crystal, case, method, remark, average bond length for the stretching mode [angstrom]
α-cristobalite SiO2(101) with 4.9 NH2 per nm², "band of the Si-N stretch of NH2 bonded to Si (mixed with the motion of the slab's own bonds; 4 modes per cell) at the reacting site after the step N-H* + HfCl4 → N-HfCl3* + HCl, 1.6 nm² cell", GGA-PBEsol, one of several forms of this termination; the product may have lower forms, 1.715